We ran MACE-MPA-0 (machine-learned potential) on FeB-type TiSi (Pnma) (+3% biaxial strain in the (100) plane) and found that its energy relative to the unstrained structure is 18.22 meV/atom and its average in-plane normal stress (+ tensile, − compressive) is 6.517 GPa.
When β-NaFeO2-type magnesium silicon nitride (+2% [100] uniaxial strain, lateral dimensions fixed) is calculated with PET-OMat-S (machine-learned potential), the energy relative to the unstrained structure is 4.043 meV/atom and the uniaxial stress (+ tensile, − compressive) is 5.978 GPa.